Task: estimate the DFT-HSE06 result for Al on Ga's site in free-standing monolayer GaS (remark: a lower bound, as the guest's own compounds aren't counted; not checked against measurements).
Answer: neutral dopant formation energy in Ga-rich conditions with fcc Al as the dopant reference -0.55 eV and neutral dopant formation energy in S-rich conditions with fcc Al as the dopant reference -2.10 eV

Task: estimate the RPBE on rescaled r²SCAN geometries result for an unsupported (111) film with a thickness of 0.74 nm, made of NiAl (Pm-3m) (9 atomic layers, both faces Al-terminated, with 7.1 O atoms/nm² adsorbed in an ordered layer on the top face, 300 K, current along [10-1]) (remark: not checked against measurements).
Answer: G_ball/W (ΔEF = -0.2 eV) 5.68 G₀/nm, G_ball/W (ΔEF = -0.1 eV) 4.71 G₀/nm, G_ball/W (ΔEF = +0.1 eV) 6.83 G₀/nm and G_ball/W (ΔEF = +0.2 eV) 6.04 G₀/nm

Task: estimate the r²SCAN+SOC + Boltzmann transport with a constant mean free path result for ZrSi2-type HfSi2 (r2SCAN structure, axes c < a < b) (remark: the same calculation in r2SCAN missed its lab check; so anisotropic that a polycrystal's value can lie far from the mean).
Answer: normal Hall coefficient at 295 K (low field along a, negative for n-type conduction) -20.8 ×10⁻¹⁰ m³/C, normal Hall coefficient at 295 K (low field along b, negative for n-type conduction) -6.69 ×10⁻¹⁰ m³/C, ordinary Hall coefficient R0 in the low-field limit (T = 295 K, H ∥ c, negative for electrons) -22.3 ×10⁻¹⁰ m³/C and low-field ordinary Hall constant at 295 K, averaged over field directions (positive if hole-like) -16.6 ×10⁻¹⁰ m³/C

Q: What does a collision-limit estimate on r²SCAN-D4//PBE0-D3(BJ) give for the gas-phase reaction Cu(nacnac)(NH3) → Cu(nacnac) + NH3 (nacnac: N,N'-dimethyl-2,4-pentanediiminato) (remark: not checked against measurements)?
A: The log10 of an upper bound on the high-pressure rate constant in s⁻¹ at 200 °C is 8.0, the log10 of an upper bound on the high-pressure rate constant in s⁻¹ at 300 °C is 9.5 and the log10 of an upper bound on the high-pressure rate constant in s⁻¹ at 400 °C is 10.5.

Task: estimate the r²SCAN-D4//ωB97X-D3(BJ) result for the gas-phase dissociative ionization e⁻ + SnMe(OH) → SnMe⁺ + OH + 2 e⁻ (remark: not checked against measurements).
Answer: 0 K thermochemical limit for the reaction 10.75 eV

Q: What does transition-state theory on optB88-vdW//r²SCAN+rVV10 give for the reaction Hf(NMe2)4 → Hf(NMe2)3* + NMe2* (Hf(NMe2)4 = tetrakis(dimethylamido)hafnium) at a full inhibitor layer of isopropanol (bound by iPrOH → C3H7O* + ½ H2; 4.0 per nm²), less one molecule per cell, on clean (110) surface of tungsten (1.48 nm² cell, gas at 10 Pa) (remark: not checked against measurements; the inhibitors move aside, over an unknown barrier; with estimated vibrations)?
A: The log10 of the rate constant from the adsorbed state in s⁻¹ at 250 °C is -8.3.

Q: What does transition-state theory on ωB97M-V//r²SCAN+rVV10 give for the reaction O-H* + Ru(EtCp)(NC4H4) → O-Ru(EtCp)* + pyrrole (Ru(EtCp)(NC4H4) = (ethylcyclopentadienyl)(pyrrolyl)ruthenium) at a full inhibitor layer of acetic acid (bound by AcOH + OH* → C2H3O2* + H2O; 0.7 per nm²) on methylated a-SiO2 (SiOCH model) with 2.8 Si-CH3 and 1.4 OH per nm² (1.45 nm² cell, gas at 10 Pa) (remark: not checked against measurements; no saddle was found; one patch of a glass that a learned potential made; the products lie above the transition state; the slab may have a lower form; with estimated vibrations)?
A: The log10 of the probability of reaction per gas-surface collision at 250 °C is -14.8.

Task: estimate the B2GP-PLYP-D3(BJ)//ωB97X-D3(BJ) result for PF3⁻ formation from RuH2(PF3)4 by gas-phase DEA with loss of neutral RuH2(PF3)3 (remark: not checked against measurements).
Answer: 0 K thermochemical limit for the reaction 2.41 eV